Computed values

freestanding (100)-oriented antipolar Pbca HfO2 thin film with a thickness of 6 cation layers, hkl in the 10.0 × 5.2 × 5.0 Å cell setting, 3 H2O/26 Å² adsorbed on each face / r²SCAN+rVV10 (remark: not checked against measurements) / Bader charge averaged over surface H2O species that bind no cation 0.01 e
a free-standing (100) film of 8 cation layers cut from tetragonal (P42/nmc) ZrO2, indexed on a 3.6 × 3.6 × 5.2 Å cell, with 3 H2O taken up on each face per 37 Å² cell / r²SCAN+rVV10 (remark: not checked against measurements) / Bader charge averaged over surface H2O species that bind no cation 0.00 e / mean cation–H2O bond distance for 1-fold coordinated H2O at the surface 2.29 angstrom / average Bader charge per surface H2O with 1 cation neighbor 0.01 e